First-principles data

HSE06 hybrid DFT run on ordered BaIn3.5Al0.5 in P-4m2, no. 115, neutral barium-site vacancy, supercell size: 30 atoms finished: DOS near EF (about ±0.4 eV) = 0.267 states/eV per atom
B3PW91 run on Sr3Sc2O5Te in P4/mmm, no. 123 finished: computed maximum bandgap in the neighbourhood of the Fermi energy = 3.632 eV, computed energy of the lowest unoccupied state relative to the highest occupied state = 3.632 eV
OFR2 run on HgZnS2 in I-42d, Ga substituting for Zn, 1 in 8 (remark: doubtful: it includes the strain energy of another functional's geometry) finished: ΔE_sub = 0.8 eV
DFT-LDA run on UCuGe in P-6m2, no. 187, (11-20) facet, film thickness 8.2 Å finished: surface formation energy = 1.9 J/m^2
HSE06 hybrid DFT run on YRh2B2C in I4/mmm, no. 139, (1 0 0) facet, film thickness 7.5 Å finished: DOS near EF (about ±0.2 eV) = 0.208 states/eV per atom
r2SCAN meta-GGA run on ScAgSn in P6_3mc, no. 186, (10-10) facet, film thickness 3.9 Å finished: computed band gap = 0.0 eV
DFT (PBEsol) run on FrCs3H4O4 in P1, no. 1 (remark: doubtful) finished: orientationally averaged effective hole mass (harmonic average) = 2.436 m₀
PET-OMat-S (machine-learned potential) run on Zr4CoGa in P4/mcc, no. 124 finished: min. optical phonon freq. at Γ (imag. as negative) = 81.89 cm-1
HSE06 hybrid DFT run on BaZn2AlSn in I4mm, no. 107, (1 0 0) facet, film thickness 11.5 Å finished: vacuum work function = 3.5 eV
r2SCAN meta-GGA run on YFe4P10Se2 in P1, no. 1, distant dopant pair finished: d_min(Se–Se) = 3.084 Å
DFT (PBEsol) run on MgCd5S2Te4 in Cm, no. 8, neutral sulfur-site vacancy (next to 2 Cd and 2 Mg), supercell size: 24 atoms finished: computed maximum bandgap in the neighbourhood of the Fermi energy = 0.739 eV, computed energy of the lowest unoccupied state relative to the highest occupied state = 0.739 eV
mBEEF run on ordered GaTe0.375Se0.125S0.5 in P1, no. 1, neutral native tellurium interstitial, 32 atoms per supercell, pure elements as reference (remark: doubtful: it includes the strain energy of another functional's geometry) finished: defect formation energy = 2.4 eV
r2SCAN meta-GGA run on RbK2LaI6 in R3, no. 146, neutral iodine-site vacancy (site 2 of 2), supercell size: 30 atoms finished: net μ_spin per cell = 1 Bohr magnetons, highest spin moment of any atom = 0.295 Bohr magnetons
HSE06 hybrid DFT run on Hf3Zr2Ti2N7 in C2/m, no. 12 finished: DOS near EF (about ±0.4 eV) = 0.324 states/eV per atom
r2SCAN+D3(BJ) run on CuAsSe2 in Pnma, no. 62, 2D sheet, 1 ML finished: electron affinity χ = 4.5 eV
HSE12s run on Nb3WCN3 in P3m1, no. 156, (11-20) facet, film thickness 4.4 Å finished: DOS near EF (about ±0.2 eV) = 0.568 states/eV per atom
PBEsol+SOC run on Fe2Co3Ge in P-3m1 finished: DOS near EF (about ±0.2 eV) = 0.883 states/eV per atom, highest spin moment of any atom = 2.726 Bohr magnetons, magnitude of the largest atomic orbital magnetic moment = 0.061 Bohr magnetons
HSE06+D3 run on Al2S2Se in C2/m, no. 12, 2D sheet, N = 2 layers finished: average distance from each atom to its closest neighbor = 2.288 Å, thickness excluding van der Waals radii = 7.390 Å, average spacing between neighboring layers = 4.673 Å
r2SCAN meta-GGA run on RbCN5O2 in P1, Sr substituting for Rb, 1 in 4 finished: length of lattice vector a = 5.066 Å, lattice constant b = 6.021 Å, unit-cell parameter c = 9.270 Å, doped-site bond distance d_avg, averaged over the 8 nearest neighbours = 2.779 Å, volume change per atom = -4.445 %
DFT-LDA run on LaTlI in P-3m1, no. 164 (remark: without LO-TO splitting) finished: highest phonon wavenumber at q = 0 (without LO–TO splitting) = 143 cm-1
HSEsol run on Ag7Cu2In3 in Pm, no. 6, tin on the indium site (12-fold site), 1 out of 9 finished: DOS near EF (about ±0.4 eV) = 0.235 states/eV per atom
r2SCAN+D3(BJ) run on InGa2TeSe2 in Cm, sheet, 2 layers (remark: doubtful) finished: electron affinity χ = 3.8 eV
PBEsol+DMFT run on cubic BaMoO3, cadmium on the molybdenum site, 1 out of 8 finished: long-time d-shell moment in the paramagnet (maximum over sites) = 1.318 Bohr magnetons, highest instantaneous on-site magnetic moment of the d electrons = 2.052 Bohr magnetons
r2SCAN meta-GGA run on Fe5Pt3 in Cmmm, no. 65, copper on the platinum site (next to 8 Fe and 4 Pt), 1 out of 12 finished: length of lattice vector a = 7.320 Å, lattice constant b = 7.658 Å, unit-cell parameter c = 3.831 Å, doped-site bond distance d_avg, averaged over the 12 nearest neighbours = 2.640 Å, volume change per atom = -1.069 %
DFT-LDA run on Zr4BTe4 in C2/m, no. 12, selenium on the tellurium site (4-fold site), 1 out of 12 (remark: doubtful: it includes the strain energy of another functional's geometry) finished: ΔE_sub = -0.8 eV
HSE06 hybrid DFT run on Cs2PbF6 in P-3m1, no. 164 finished: computed lowest direct bandgap = 5.948 eV
LDA+U run on potassium manganese trichloride (KMnCl3) in P2_1/m, no. 11 (remark: not the ground state) finished: highest spin moment of any atom = 4.717 Bohr magnetons [measured: KMnCl3 (β, Pnma): ordered moment 3.78 μB (for Mn, spiral magnetic structure)]
r2SCAN meta-GGA run on Y2RuNi3Si4 in P-4m2, no. 115, silver on the nickel site (4-fold site), 1 out of 12 finished: ΔE_sub = 1.5 eV
r2SCAN+D4 run on Bi5SbTe2S7 in Cm, no. 8 finished: me* = 0.19 m₀
HSE06 hybrid DFT run on Cd2Zn5S5Te2 in R3m, no. 160, nitrogen on the sulfur site (site 1 of 5), 1 out of 15 (remark: doubtful) finished: computed maximum bandgap in the neighbourhood of the Fermi energy = 1.146 eV, net μ_spin per cell = 0.000 Bohr magnetons, highest spin moment of any atom = 0.000 Bohr magnetons
DFT (PBEsol) run on LaPdGe2 in Cmcm, no. 63, (0 0 1) facet, film thickness 4.4 Å finished: vacuum work function = 4.0 eV
HISS run on MgHfZrPd in P4mm, no. 99, (1 1 0) facet, film thickness 9.2 Å (remark: doubtful: it includes the strain energy of another functional's geometry) finished: surface formation energy = 1.7 J/m^2